DFT results

When LuZrGe4 [Pm] is calculated with PET-OMAD-S (machine-learned potential), the lowest ω_opt(Γ) (< 0 if imaginary) is 80.66 1/cm. We ran MACE-MPA-0 (machine-learned potential) on CuNi2Co3 [P4/mmm] and found that its G_VRH is 97.69 GPa, its E_VRH is 252.9 GPa, its second-order elastic constant C11 is 363.9 GPa, its second-order elastic constant C12 is 94.69 GPa, its second-order elastic constant C13 is 156.6 GPa and its second-order elastic constant C33 is 300.8 GPa.